{"compound": "vacuum-separated HfO2 (110) slab containing 3 cation planes and constructed from the tetragonal structure (space group P42/nmc)", "system": "clean slab, indexed to a 3.6 × 3.6 × 5.2 Å bulk cell", "method": "one-shot HSE06 on r²SCAN+rVV10 orbitals and geometries", "remark": "not checked against measurements; the film left that phase as it relaxed, and what it became depends on the search", "slab energy in excess of the bulk crystal divided by the total area of both surfaces [J/m2]": 1.205, "energy with respect to the bulk monoclinic (P21/c) phase [meV per cation]": 807.2}
{"compound": "surface obtained by adsorbing 6.0 HCl per nm² on bare a-InGaZnO4", "system": "removal of one surface atom as InCl3(g), in-plane supercell area: 1.16 nm2", "method": "r²SCAN+rVV10", "remark": "not checked against measurements; a rebuilt layer, which a real surface needn't reach; an upper bound; one patch of a glass that a learned potential made", "removal energy at the easiest site found, with any ligands taken from the surface [eV]": 3.97}